First-principles data

HSE06 hybrid DFT gives the (11-20) facet of Cu₂NiRu (R3m) (thickness t = 6.4 Å) a spin polarisation near the Fermi level of -16.36 % and a maximum atom-resolved spin moment of 1.192 μ_B.
DFT (PBEsol) gives the (001) surface of Ta9Nb2 (C2/m) (10.9 Å film) an average DOS within approximately ±0.2 eV of the Fermi level of 1.312 states/eV per atom.
HSE06 hybrid DFT predicts that BiGeLiTe₃ (P3m1) has a calculated largest spacing between adjacent energy levels near the Fermi level of 1.349 eV and a calculated HOMO-LUMO gap of 1.349 eV.
rev-vdW-DF2 gives Ti2Pt3 (Cmcm) a calculated VBM–CBM gap of 0.0 eV.
HLE16 gives Na3BiO4 (I4/mmm) a median photon energy of the optical transitions of 4.307 eV.
HSE06 hybrid DFT predicts that Ge substituting for S in galena (PbS) (Fm-3m) (1 in 16) (remark: doubtful: the moment doesn't fit the electron count, so bands are partly filled on this k-mesh) has a calculated HOMO-LUMO gap of 0.000 eV, a net spin magnetic moment per cell of 1 μ_B and a maximum atom-resolved spin moment of 0.328 μ_B.
DFT (PBEsol) predicts that SrCaAu2Sn2 (P-3m1) has an enthalpy of formation of -0.8 eV/atom.
HSE06 hybrid DFT gives gallium substituting for copper (Ga_Cu) (site 1 of 2) in Cu₃O₈V₂ (P2₁/c) (on 1 of 6 sublattice sites) (remark: not the ground state) a calculated HOMO-LUMO gap of 0.000 eV, a net spin magnetic moment per cell of 4 μ_B and a maximum atom-resolved spin moment of 0.673 μ_B.